optB88-vdW predicts that a neutral vacant Y site (Va_{Y}) in tetragonal YTi2Rh2 in #139 (25-site supercell, all Δμ = 0 relative to the elemental phases) (remark: doubtful: it includes the strain energy of another functional's geometry) has a formation energy of 3.7 eV.
r²SCAN gives a neutral Ga vacancy (site 2 of 2) in AlGaN2 in P3m1 (32-atom cell, from the pure elements) a formation energy of 7.4 eV.